crystal	space group	system	functional	remark	result
SrSnF6	R-3	neutral F vacancy, 32-atom cell	DFT-PBEsol	-	net spin moment of the cell 1 μB
MnLi2TeO6	No. 146	P_{O} defect (site 2 of 2), 8.33% P	DFT-r2SCAN	doubtful	net spin moment of the cell 6.947 μB
Mg3BN3	P4/mmm	Sb substituting for B, 1 in 8	DFT (LDA)	doubtful: the moment doesn't fit the electron count, so bands are partly filled on this k-mesh	net spin moment of the cell 0.842 μB; largest spin moment on one atom 0.142 μB
In7P6As	No. 160	Pb_{In} defect (site 2 of 7), 1 in 21	N12	doubtful	net spin moment of the cell 0.105 μB; largest spin moment on one atom 0.012 μB